tetragonal Cd2HgMg2S5 in I-4m2 (1.5 GPa) was studied in PBEsol (remark: doubtful), where its low-frequency dielectric constant equals 10. Within MACE-MPA-0 (machine-learned potential), tetragonal AgNi2V in P4/mmm is found to have a V/N of 13 Å^3/atom. hexagonal AlCr2B in P63/mmc (+1.6% [11-20] uniaxial strain, lateral dimensions fixed) was studied in r2SCAN+rVV10, where its density of states N(E) averaged over approximately EF ± 0.2 eV equals 0.789 states/eV per atom, its strain energy equals 2.735 meV atom⁻¹ and its σ_uniaxial (tensile > 0) equals 4.958 GPa. Within SevenNet-0 (machine-learned potential), InGa3SbAs3 in Pm is found to have a V/N of 27 Å^3/atom. Within PBEsol, rhombohedral WIn6O12 in R-3 (+3% biaxial strain parallel to (0001)) is found to have a lowest optical phonon frequency at Γ (imaginary shown as negative) of 66.17 cm^-1, an ε∞ (isotropic average) of 5.556, a direction-averaged n(0) of 2.357 and a birefringence (ne − no) of -0.061. Within TASK, trigonal Ba2SCl2 in P-3m1 (remark: doubtful) is found to have a directional harmonic mean hole mass ⟨1/mh*⟩⁻¹ of 4.866 m_0. orthorhombic Au2NaRbSeS in Amm2 was studied in PBE0, where its highest phonon frequency at q = 0 for the cell used in the calculation equals 337.9 cm^-1. orthorhombic Sc4Se3SCl4 in Fmm2 was studied in rVV10, where its V/N equals 25 Å^3/atom. In experiments on GeSb4Te7 (amorphous), the optical gap is 0.5 eV (film, optical transmission). hexagonal GeSb4Te7 in P-3m1 was studied in HSE06, where its calculated bandgap energy equals 0.5 eV. Al3In2P4Sb in P1 was studied in v2-sregTM (remark: doubtful), where its me* equals 0.34 m_0. In2Ga2AlAs5 in I-4m2 was studied in SCAN0, where its calculated bandgap energy equals 1.8 eV. Within LDA, orthorhombic Al2Ni3Y in Cmmm is found to have a density of states N(E) averaged over approximately EF ± 0.2 eV of 0.766 states/eV per atom. orthorhombic Pd2Lu2Ge in Immm was studied in OFR2, where its density of states N(E) averaged over approximately EF ± 0.2 eV equals 0.600 states/eV per atom. Within PBEsol, cubic AgPdMg2 in Fm-3m is found to have a calculated bandgap energy of 0.0 eV. Within r2SCAN, rhombohedral IrTi3Zr2 in R-3m is found to have a density of states N(E) averaged over approximately EF ± 0.2 eV of 1.113 states/eV per atom, an intraband plasma frequency ωp (isotropic average) of 2.964 eV, a Drude plasma frequency for light polarized in the basal plane of 2.805 eV, an ωp ∥ c of 3.259 eV, a bulk resistivity × MFP, directional mean of 15.28 10⁻¹⁶ Ω m² and an in-plane ρ0 × λ (⊥ c) of 16.37 10⁻¹⁶ Ω m². Within HSE12s, hexagonal Cr3N in P6322 (-3% biaxial strain parallel to (0001)) is found to have a V/N of 9 Å^3/atom. cubic AlIn3N4 in P-43m was studied in LDA, where its calculated bandgap energy equals 0.5 eV. Within PBEsol, InGa2AlN2As2 in Cm is found to have a density of states N(E) averaged over approximately EF ± 0.2 eV of 0.124 states/eV per atom, a polycrystalline shear modulus in the Voigt-Reuss-Hill approximation of 46.17 GPa, an E_Hill of 120.3 GPa, a polycrystalline Poisson's ratio ν (Hill average) of 0.303, an aggregate compressional wave velocity VP of 5.397 km/s and a polycrystalline transverse sound velocity of 2.868 km/s. orthorhombic Mn3FeB2 in Fmm2 was studied in r2SCAN, where its longest Mn bond length in the first coordination shell equals 2.732 Å. hexagonal AlCuCa in P-6m2 was studied in mBEEF, where its density of states N(E) averaged over approximately EF ± 0.2 eV equals 0.588 states/eV per atom, its mean magnitude of the group velocity on the Fermi surface equals 6.720 10⁵ m/s and its ΔE relative to P-62m equals 49.85 meV atom⁻¹. Within HSE06, orthorhombic CdCa3O4 in Pmmm is found to have an E_f of -2.5 eV/atom. orthorhombic AgAuTi4 in Cmmm was studied in SevenNet-0 (machine-learned potential), where its lowest optical phonon frequency at Γ (imaginary shown as negative) equals 80.36 cm^-1. rhombohedral Al3Ga2P3Sb2 in R3m (lattice fixed to that of Ga2Al3P3As2) was studied in v2-sregTM, where its density of states N(E) averaged over approximately EF ± 0.2 eV equals 0.048 states/eV per atom. CrB-type ScSi was studied in HSE12s+SOC, where its V/N equals 18 Å^3/atom.